First-principles data

Task: estimate the r2SCAN molecular dynamics result for one impact of a neutral 6.8 eV Xe atom on clean (111)-oriented platinum surface (angle to normal: 45°, impact parameters: 1.09 Å and 1.00 Å (two top-layer Pt atoms), slab temperature: 0 K) (remark: one trajectory, not a mean).
Answer: kinetic energy of the atoms remaining in or on the target in the last MD frame (394 fs) 1.30 eV, net potential energy gained by the end of the 394 fs simulation 1.12 eV and dissipated energy E_diss from damping that mimics the surrounding solid (end of run, 394 fs) 0.75 eV